Computed values

According to BEEF-vdW, HgP2 (P63/mmc) (remark: doubtful: it relaxed to a cell whose proportions differ from the given one's by over 8%; without LO-TO splitting) has a highest phonon wavenumber at q = 0 (without LO–TO splitting) of 517 cm^-1. At the SOGGA level, HgTl2PbBr4 (C2/m, No. 12) (remark: doubtful: it includes the strain energy of another functional's geometry) shows an E_form of -0.8 eV per atom. At the EAM (force field) level, Mo2Ni (I4/mcm, No. 140) shows a c44 of 131.2 GPa, a νH of 0.280, an aggregate compressional wave velocity VP of 6.548 km s⁻¹, an aggregate shear-wave velocity VS of 3.620 km s⁻¹ and a Debye temperature from elastic constants of 496.0 K. According to PBEsol, SrCaAuGa (R3m) has a volume of 31 Å³ per atom. According to r2SCAN, Sr2Ag (Pnnm) (remark: without LO-TO splitting) has a highest phonon wavenumber at q = 0 (without LO–TO splitting) of 124 cm^-1. According to r2SCAN+rVV10, CrSn2 (P6222) (remark: not the ground state) has a magnetization M of 1.3 μB/atom. According to vdW-DF3-opt1, Pd2AuZn3 (P4/mmm, No. 123) has a density of states within about 0.2 eV of the Fermi energy of 0.277 states/eV per atom. At the HISS level, SnSeTe (P-3m1) (+1.5% biaxial strain in the (0001) plane) shows a theoretical band gap of 0.0 eV.